At the r2SCAN level, LaCuAsP [I4/mmm] shows an absorptive part of the interband relative permittivity at 0.5 eV of 13, an absorptive part of the interband relative permittivity at 0.75 eV of 19, an absorptive part of the interband relative permittivity at 1 eV of 15, an absorptive part of the interband relative permittivity at 1.25 eV of 9.6, an absorptive part of the interband relative permittivity at 1.5 eV of 11 and an absorptive part of the interband relative permittivity at 2 eV of 11. At the r2SCAN level, LaZnAsN [R3m] shows an absorptive part of the interband relative permittivity at 0.5 eV of 26, an absorptive part of the interband relative permittivity at 0.75 eV of 19, an absorptive part of the interband relative permittivity at 1 eV of 7.6, an absorptive part of the interband relative permittivity at 1.25 eV of 8.7, an absorptive part of the interband relative permittivity at 1.5 eV of 11 and an absorptive part of the interband relative permittivity at 2 eV of 3.3. According to r2SCAN, NiRhGe2 [Pmn21] has an absorptive part of the interband relative permittivity at 0.5 eV of 11, an absorptive part of the interband relative permittivity at 0.75 eV of 14, an absorptive part of the interband relative permittivity at 1 eV of 25, an absorptive part of the interband relative permittivity at 1.25 eV of 27, an absorptive part of the interband relative permittivity at 1.5 eV of 24 and an absorptive part of the interband relative permittivity at 2 eV of 23. According to r2SCAN, Ti6GaSb2 [P-62m] has an absorptive part of the interband relative permittivity at 0.5 eV of 53, an absorptive part of the interband relative permittivity at 0.75 eV of 52, an absorptive part of the interband relative permittivity at 1 eV of 38, an absorptive part of the interband relative permittivity at 1.25 eV of 33, an absorptive part of the interband relative permittivity at 1.5 eV of 28 and an absorptive part of the interband relative permittivity at 2 eV of 16. According to r2SCAN, Sc₈P₃Se₄ [C2/m] has an absorptive part of the interband relative permittivity at 3 eV of 7.2 and an absorptive part of the interband relative permittivity at 5 eV of 8.0. At the r2SCAN level, NiCuZn5 [P4/mmm] shows an absorptive part of the interband relative permittivity at 3 eV of 13 and an absorptive part of the interband relative permittivity at 5 eV of 5.2. According to r2SCAN, the La-Cu-Ag compound LaCu₂Ag [R-3m] has an absorptive part of the interband relative permittivity at 3 eV of 9.1 and an absorptive part of the interband relative permittivity at 5 eV of 5.8. At the r2SCAN level, the Ti-Ru-Rh compound Ti₂RuRh [Fm-3m] shows an absorptive part of the interband relative permittivity at 0.5 eV of 70, an absorptive part of the interband relative permittivity at 0.75 eV of 34, an absorptive part of the interband relative permittivity at 1 eV of 25, an absorptive part of the interband relative permittivity at 1.25 eV of 22, an absorptive part of the interband relative permittivity at 1.5 eV of 23 and an absorptive part of the interband relative permittivity at 2 eV of 20. At the r2SCAN level, the V-W-Al compound VW₄Al [C2/m] shows an absorptive part of the interband relative permittivity at 3 eV of 23 and an absorptive part of the interband relative permittivity at 5 eV of 18. According to r2SCAN+rVV10, RbGaSnTe₃ (rubidium gallium tin telluride) [Cmcm] has an absorptive part of the interband relative permittivity at 3 eV of 9.6 and an absorptive part of the interband relative permittivity at 5 eV of 9.1. At the r2SCAN level, Ba₂IrO₄ (barium iridium oxide) [I4/mmm] shows an absorptive part of the interband relative permittivity at 3 eV of 2.2 and an absorptive part of the interband relative permittivity at 5 eV of 1.7. According to r2SCAN, the La-Mg-Bi compound La₆Mg₂₃Bi [Fm-3m] has an absorptive part of the interband relative permittivity at 0.5 eV of 95, an absorptive part of the interband relative permittivity at 0.75 eV of 71, an absorptive part of the interband relative permittivity at 1 eV of 47, an absorptive part of the interband relative permittivity at 1.25 eV of 34, an absorptive part of the interband relative permittivity at 1.5 eV of 29 and an absorptive part of the interband relative permittivity at 2 eV of 20. According to r2SCAN, YMn₃B₂ (yttrium manganese boride) [P6/mmm] has an absorptive part of the interband relative permittivity at 0.5 eV of 48, an absorptive part of the interband relative permittivity at 0.75 eV of 33, an absorptive part of the interband relative permittivity at 1 eV of 27, an absorptive part of the interband relative permittivity at 1.25 eV of 18, an absorptive part of the interband relative permittivity at 1.5 eV of 18 and an absorptive part of the interband relative permittivity at 2 eV of 18. According to r2SCAN, the Ca-Ag-In compound Ca₆AgIn₂ [P4₂/mnm] has an absorptive part of the interband relative permittivity at 3 eV of 3.2 and an absorptive part of the interband relative permittivity at 5 eV of 3.7. At the r2SCAN level, Sc₄SbSe₂S [P2/m] shows an absorptive part of the interband relative permittivity at 0.5 eV of 33, an absorptive part of the interband relative permittivity at 0.75 eV of 9.7, an absorptive part of the interband relative permittivity at 1 eV of 22, an absorptive part of the interband relative permittivity at 1.25 eV of 13, an absorptive part of the interband relative permittivity at 1.5 eV of 8.6 and an absorptive part of the interband relative permittivity at 2 eV of 6.4. According to r2SCAN, the Ag-Zn-In compound Ag₃Zn₂In₂ [P-1] has an absorptive part of the interband relative permittivity at 0.5 eV of 89, an absorptive part of the interband relative permittivity at 0.75 eV of 66, an absorptive part of the interband relative permittivity at 1 eV of 44, an absorptive part of the interband relative permittivity at 1.25 eV of 41, an absorptive part of the interband relative permittivity at 1.5 eV of 36 and an absorptive part of the interband relative permittivity at 2 eV of 23. According to r2SCAN, the U-Mn-Al compound UMnAl₂ [Cmcm] has an absorptive part of the interband relative permittivity at 0.5 eV of 39, an absorptive part of the interband relative permittivity at 0.75 eV of 28, an absorptive part of the interband relative permittivity at 1 eV of 21, an absorptive part of the interband relative permittivity at 1.25 eV of 23, an absorptive part of the interband relative permittivity at 1.5 eV of 23 and an absorptive part of the interband relative permittivity at 2 eV of 24. At the r2SCAN level, the Ba-Mg-Pt-In compound Ba₂MgPt₂In₃ [Cm] shows an absorptive part of the interband relative permittivity at 3 eV of 12 and an absorptive part of the interband relative permittivity at 5 eV of 4.3. At the r2SCAN level, bct Sn [I4/mmm] shows an absorptive part of the interband relative permittivity at 0.5 eV of 20, an absorptive part of the interband relative permittivity at 0.75 eV of 17, an absorptive part of the interband relative permittivity at 1 eV of 24, an absorptive part of the interband relative permittivity at 1.25 eV of 35, an absorptive part of the interband relative permittivity at 1.5 eV of 38 and an absorptive part of the interband relative permittivity at 2 eV of 16. According to r2SCAN, CaPd₃Rh₄O₁₂ (calcium palladium rhodium oxide) [Im-3] has an absorptive part of the interband relative permittivity at 3 eV of 9.6 and an absorptive part of the interband relative permittivity at 5 eV of 5.9. According to r2SCAN, Nb2CrMn3 [R-3m] has an absorptive part of the interband relative permittivity at 3 eV of 21 and an absorptive part of the interband relative permittivity at 5 eV of 11. At the r2SCAN level, Ni5ZnAl4 [P4/mmm] shows an absorptive part of the interband relative permittivity at 0.5 eV of 50, an absorptive part of the interband relative permittivity at 0.75 eV of 14, an absorptive part of the interband relative permittivity at 1 eV of 7.0, an absorptive part of the interband relative permittivity at 1.25 eV of 7.0, an absorptive part of the interband relative permittivity at 1.5 eV of 6.9 and an absorptive part of the interband relative permittivity at 2 eV of 7.4. According to r2SCAN, the Mg-Pd-Bi compound MgPd₁₂Bi₃ [P4/mmm] has an absorptive part of the interband relative permittivity at 3 eV of 12 and an absorptive part of the interband relative permittivity at 5 eV of 6.5. At the r2SCAN level, the Ca-Y-Mg compound CaY₂Mg₆ [P6/mmm] shows an absorptive part of the interband relative permittivity at 3 eV of 6.9 and an absorptive part of the interband relative permittivity at 5 eV of 4.0. At the r2SCAN level, MgPtAgIn [F-43m] shows an absorptive part of the interband relative permittivity at 0.5 eV of 32, an absorptive part of the interband relative permittivity at 0.75 eV of 40, an absorptive part of the interband relative permittivity at 1 eV of 12, an absorptive part of the interband relative permittivity at 1.25 eV of 5.7, an absorptive part of the interband relative permittivity at 1.5 eV of 3.5 and an absorptive part of the interband relative permittivity at 2 eV of 3.9. According to r2SCAN, Nb₃Te₂ (niobium telluride) [P2₁/m] has an absorptive part of the interband relative permittivity at 3 eV of 15 and an absorptive part of the interband relative permittivity at 5 eV of 9.0. According to r2SCAN, SrNiAl₄Si₂ (strontium nickel aluminum silicide) [P4/mmm] has an absorptive part of the interband relative permittivity at 0.5 eV of 22, an absorptive part of the interband relative permittivity at 0.75 eV of 22, an absorptive part of the interband relative permittivity at 1 eV of 18, an absorptive part of the interband relative permittivity at 1.25 eV of 20, an absorptive part of the interband relative permittivity at 1.5 eV of 21 and an absorptive part of the interband relative permittivity at 2 eV of 23. At the r2SCAN level, Y₂RhPt₃Si₄ (yttrium rhodium platinum silicide) [P-4m2] shows an absorptive part of the interband relative permittivity at 3 eV of 11 and an absorptive part of the interband relative permittivity at 5 eV of 8.1. At the r2SCAN level, Ti₂Ir₅Ge (titanium iridium germanide) [Pbam] shows an absorptive part of the interband relative permittivity at 3 eV of 38 and an absorptive part of the interband relative permittivity at 5 eV of 12. According to r2SCAN, Fe₃GaC (iron gallium carbide) [R-3m] has an absorptive part of the interband relative permittivity at 0.5 eV of 56, an absorptive part of the interband relative permittivity at 0.75 eV of 35, an absorptive part of the interband relative permittivity at 1 eV of 28, an absorptive part of the interband relative permittivity at 1.25 eV of 20, an absorptive part of the interband relative permittivity at 1.5 eV of 18 and an absorptive part of the interband relative permittivity at 2 eV of 14. According to r2SCAN, Y₅Se₂S₅ [C2/m] has an absorptive part of the interband relative permittivity at 3 eV of 0.97 and an absorptive part of the interband relative permittivity at 5 eV of 8.3. At the r2SCAN+rVV10 level, La₃HfSb₅ (lanthanum hafnium antimonide) [P6₃/mcm] shows an absorptive part of the interband relative permittivity at 0.5 eV of 27, an absorptive part of the interband relative permittivity at 0.75 eV of 18, an absorptive part of the interband relative permittivity at 1 eV of 12, an absorptive part of the interband relative permittivity at 1.25 eV of 15, an absorptive part of the interband relative permittivity at 1.5 eV of 17 and an absorptive part of the interband relative permittivity at 2 eV of 19.